Measurements on RuTe2 (phase not stated) find a band gap of 0.25 eV (thermal gap). With HSE, we obtain for orthorhombic RuTe2 a theoretical band gap of 1.08 eV.
With r2SCAN shifted to the HSE06 gap, we obtain for SrCaF4 (R-3m) an onset of direct absorption at 1 per μm of 9.26 eV, a theoretical onset above band gap of 0.22 eV, an onset of direct absorption at 10 per μm of 9.98 eV, a direct absorption at 589 nm of 0.00 per μm and an efficiency of an ideal solar cell 0.5 μm thick by direct absorption of 0.0 %.